DFT results

A15 V3Ge [Pm-3n], Nb substituting for Ge, 1 in 8
functional: r²SCAN
lattice constant a: 4.751 Å
mean distance from the doped site to its 12 nearest neighbours: 2.696 Å
change in volume per atom: 0.987 %

trigonal NbSn3S8 [P3m1], antimony substituting for sulfur (SbS) (site 3 of 8), 1 of 24 replaced
functional: r²SCAN+D3(BJ)
lattice constant a: 3.604 Å
lattice constant c: 24.15 Å
mean distance from the doped site to its 3 nearest neighbours: 2.872 Å
change in volume per atom: 1.853 %

SmCsSe2 [R-3m]
functional: GGA-PBEsol
lattice constant a: 4.322 Å
lattice constant c: 24.51 Å
density: 5.543 g/cm³
mean distance to the nearest neighbour: 3.087 Å
mean distance from Cs to its 6 nearest neighbours: 3.574 Å

monoclinic Cs2Na3LiAs2 [Pm]
functional: r²SCAN
lattice constant a: 7.164 Å
lattice constant b: 4.974 Å
lattice constant c: 7.250 Å

Hf2TaSn2Se10 [C2/m]
functional: r²SCAN+D3(BJ)
lattice constant a: 14.06 Å
lattice constant b: 3.720 Å
lattice constant c: 14.66 Å

Nb3B2 [P4/mbm], Sc substituting for Nb (6-fold site), 1 in 18
functional: r²SCAN
lattice constant a: 6.222 Å
lattice constant c: 3.298 Å
mean distance from the doped site to its 6 nearest neighbours: 2.509 Å
change in volume per atom: 0.627 %

zinc-blende ZnO, germanium substituting for zinc (GeZn), 1 of 16 replaced
functional: r²SCAN
lattice constant a: 4.587 Å
mean distance from the doped site to its 4 nearest neighbours: 1.941 Å
change in volume per atom: 1.610 %

4H-NbSe2 [P-6m2], silicon substituting for selenium (SiSe) (site 4 of 4), 3.12% Si substitution
functional: r²SCAN+D3(BJ)
lattice constant a: 3.482 Å
lattice constant c: 25.28 Å
mean distance from the doped site to its 3 nearest neighbours: 2.499 Å
change in volume per atom: 1.076 %

MgY2HfO6 [R3], S substituting for O (site 1 of 2), 1 in 24
functional: HSE
lattice constant a: 5.578 Å
lattice constant c: 14.59 Å
mean distance from the doped site to its 4 nearest neighbours: 2.506 Å
change in volume per atom: 3.267 %

monoclinic Fe4Pt3Ni [C2/m]
functional: GGA-PBEsol
lattice constant a: 8.284 Å
lattice constant b: 3.723 Å
lattice constant c: 7.421 Å
β of the conventional cell: 116.6 °

monoclinic Tl5BiTe4 [C2/m]
functional: HSE
lattice constant a: 20.43 Å
lattice constant b: 4.601 Å
lattice constant c: 8.214 Å
density: 7.807 g/cm³
mean distance to the nearest neighbour: 3.203 Å
β of the conventional cell: 106.3 °

NiAs-type IrSn, zirconium substituting for tin (ZrSn), 4.17% Zr substitution
functional: r²SCAN
lattice constant a: 3.993 Å
lattice constant c: 5.634 Å
mean distance from the doped site to its 6 nearest neighbours: 2.722 Å
change in volume per atom: 0.202 %

Sr2PtCd3Ga4 [P-4m2]
functional: r²SCAN
remark: doubtful: the k-mesh, or the interpolation on it, may be too coarse
lattice constant a: 4.581 Å
lattice constant c: 10.86 Å

monoclinic La2Zr2GeO9 [C2/m]
functional: r²SCAN
lattice constant a: 17.63 Å
lattice constant b: 6.149 Å
lattice constant c: 7.851 Å

PdTeI [P42/mmc]
functional: r²SCAN
lattice constant a: 7.991 Å
lattice constant c: 5.684 Å

w-AlN, Bi atom occupying an Al lattice site, 1 out of 36
functional: r²SCAN
lattice constant a: 3.125 Å
lattice constant c: 5.024 Å
mean distance from the doped site to its 4 nearest neighbours: 2.272 Å
change in volume per atom: 2.076 %

monoclinic Li3LaBi2 [C2/m]
functional: GGA-PBEsol
lattice constant a: 8.116 Å
lattice constant b: 4.688 Å
lattice constant c: 7.467 Å
density: 6.753 g/cm³
mean distance to the nearest neighbour: 2.908 Å
mean distance from La to its 14 nearest neighbours: 3.574 Å

monoclinic WAs2 [C2/m], platinum substituting for tungsten (PtW), 16.7% Pt substitution
functional: r²SCAN
lattice constant a: 9.081 Å
lattice constant b: 3.447 Å
lattice constant c: 7.689 Å
mean distance from the doped site to its 11 nearest neighbours: 2.909 Å
change in volume per atom: 2.212 %

monoclinic Sn4Ge3Si5 [Pm], magnesium substituting for tin (MgSn) (next to 2 Si and 2 Sn), 1 of 8 replaced
functional: r²SCAN
remark: doubtful: the k-mesh, or the interpolation on it, may be too coarse
lattice constant a: 7.176 Å
mean distance from the doped site to its 4 nearest neighbours: 2.655 Å
change in volume per atom: -1.315 %

monoclinic ZrTe2 [C2/m]
functional: r²SCAN+D3(BJ)
lattice constant a: 6.900 Å
lattice constant b: 3.985 Å
lattice constant c: 7.347 Å

monoclinic SrCaI4 [P2/m], bromine substituting for iodine (BrI) (next to 1 Ca and 2 Sr), 1 of 16 replaced
functional: r²SCAN+D3(BJ)
lattice constant a: 6.992 Å
lattice constant b: 4.594 Å
lattice constant c: 7.987 Å
mean distance from the doped site to its 3 nearest neighbours: 3.009 Å
change in volume per atom: -0.849 %

MgO8Cl2 [P21/c], I substituting for Cl, 1 in 8
functional: r²SCAN
lattice constant a: 4.934 Å
lattice constant b: 8.559 Å
lattice constant c: 7.972 Å
mean distance from the doped site to its 4 nearest neighbours: 1.766 Å
change in volume per atom: 3.423 %

Co2Ag3Cu3 [R-3m]
functional: GGA-PBEsol
lattice constant a: 2.663 Å
lattice constant c: 51.90 Å

orthorhombic HfV2MoO10 [Pmn2_1], titanium substituting for vanadium (Ti_{V}) (site 2 of 2), 1 of 4 replaced
functional: r²SCAN
lattice constant a: 5.615 Å
lattice constant b: 12.03 Å
lattice constant c: 7.078 Å
mean distance from the doped site to its 4 nearest neighbours: 1.798 Å
change in volume per atom: 1.761 %

MgPbSn2Te4 [P2/m], Bi substituting for Sn (site 1 of 2), 1 in 8
functional: r²SCAN
lattice constant a: 7.744 Å
lattice constant b: 4.471 Å
lattice constant c: 7.784 Å
change in volume per atom: 0.207 %

ScVO4 [C2/c], In substituting for V, 1 in 4
functional: HSE
lattice constant a: 5.026 Å
lattice constant c: 10.52 Å
mean distance from the doped site to its 4 nearest neighbours: 2.083 Å
change in volume per atom: 6.528 %

monoclinic TiPt7 [C2/m], scandium substituting for titanium (ScTi), 1 of 4 replaced
functional: r²SCAN
lattice constant a: 5.555 Å
lattice constant b: 5.553 Å
lattice constant c: 8.389 Å
mean distance from the doped site to its 12 nearest neighbours: 2.780 Å
change in volume per atom: 0.564 %

orthorhombic MgHg3Se2Te2 [Cmm2], arsenic substituting for selenium (AsSe), 1 of 8 replaced
functional: r²SCAN
lattice constant a: 8.954 Å
lattice constant b: 8.938 Å
lattice constant c: 6.324 Å
mean distance from the doped site to its 4 nearest neighbours: 2.569 Å
change in volume per atom: -0.291 %

MnCoNi2 [P4/mmm], Fe substituting for Co, 25% Fe
functional: GGA-PBEsol
lattice constant a: 3.467 Å
lattice constant c: 3.544 Å
mean distance from the doped site to its 12 nearest neighbours: 2.477 Å

orthorhombic LiLa2O3H [Immm], zirconium substituting for lanthanum (ZrLa), 10% Zr substitution
functional: r²SCAN
lattice constant a: 3.536 Å
lattice constant b: 3.738 Å
lattice constant c: 12.83 Å
mean distance from the doped site to its 9 nearest neighbours: 2.405 Å
change in volume per atom: -2.402 %

tetragonal Mn2Ga5 [P4/mbm]
functional: r²SCAN
lattice constant a: 8.798 Å
lattice constant c: 2.692 Å
experiment: a = 8.8, c = 2.69 Å (κ, Hg5Mn2 type)

RhAuIn4, slab cut parallel to the (101) plane, slab thickness ca. 7 Å, Miller indices {111} referred to the underlying cubic lattice
functional: GGA-PBEsol
lattice constant a: 4.497 Å
lattice constant b: 7.901 Å
mean distance to the nearest neighbour: 2.711 Å
height between the outermost atoms: 5.643 Å